Simulation summary

* Ni2Pt3Fe4 [C2/m, No. 12], with the lattice vectors of Fe4Pt3Pd2: PBEsol+DMFT maximum long-time d-shell magnetic moment in the paramagnetic phase 2.673 μ_B, max. d-shell μ_inst 2.873 μ_B
* Lu3NiGa2Zn3 [P-62m]: PET-OMat-S (machine-learned potential) elastic modulus C44 64.00 GPa, VRH Poisson's ratio 0.262, polycrystalline longitudinal sound velocity 3.908 km/s, transverse acoustic velocity v_T in polycrystalline form 2.219 km/s, Debye temperature Θ_D from the average sound velocity 278.3 K
* In2CdSiO6 [R3, No. 146], [0001] axis strained uniaxially by +3%: optB88-vdW theoretical band gap E_g 1.24 eV
* GaIn3P3Sb [Amm2, No. 38]: HSE (remark: without LO-TO splitting) maximum zone-center phonon frequency (no LO-TO splitting) 328 cm^-1
* PdFr2H4 [I4/mmm, No. 139]: PET-MAD-S 1.6 (machine-learned potential) bulk elastic modulus 11 GPa
* SnCdPb2Se4 [P3m1, No. 156]: r²SCAN enthalpy of formation -0.47 eV/atom
* Rb2GeBr2I2 [I4/mmm, No. 139]: GGA-PBEsol electron effective mass 0.17 m₀
* Co2MgB2 [I4/mmm, No. 139]: MACE-MPA-0 (machine-learned potential) Hill-averaged shear modulus G_H 100.3 GPa, VRH-averaged elastic modulus E 250.3 GPa, elastic modulus C11 285.2 GPa, elastic modulus C12 126.8 GPa, elastic modulus C13 107.5 GPa, elastic modulus C33 243.9 GPa
* InAl3As4 [P2/c]: GGA-PBEsol calculated density 5.328 g/cm³, average distance from each atom to its closest neighbor 2.609 Å, lattice parameter along the a axis 6.564 Å, b-axis lattice constant 7.598 Å, c-axis lattice parameter 6.573 Å, conventional unit cell angle β 109.6 deg
* SrCd2Sn2 [P21/m]: GGA-PBEsol enthalpy of formation -0.37 eV/atom
* PbNiLu [P6_3mc, No. 186], at 8 gigapascals: AM05 mean density of states in a window of roughly ±0.2 eV centred on E_F 0.662 states/eV per atom
* Re2Mo2S7Se [P3m1, No. 156], at 1.5 gigapascals: LDA (VWN) theoretical band gap E_g 0.00 eV